1. In6N2P3As (space group Cm), V_P⁰ (site 1 of 2), supercell of 36 atoms: PBEsol calculated highest occupied to lowest unoccupied eigenvalue gap 0.000 eV
2. Ge2Si5 (space group I-4m2), V_Ge⁰ (site 1 of 2), Ge-rich environment, 70 atoms per supercell: WC (remark: doubtful: it includes the strain energy of another functional's geometry) formation enthalpy 2.89 eV